We ran r2SCAN on ScAsS (Pnma) and found that its atomic volume is 19.8 Å³ per atom. When Ca8MgGa2 (Immm) is calculated with r2SCAN, the atomic volume is 32.4 Å³ per atom. We ran r²SCAN+rVV10 on KSm2Sb3Se8 (Pnma, orthorhombic) and found that its atomic volume is 27.1 Å³ per atom. We ran r²SCAN+rVV10 on PaSbTe (P4/nmm, tetragonal) and found that its atomic volume is 28.5 Å³ per atom.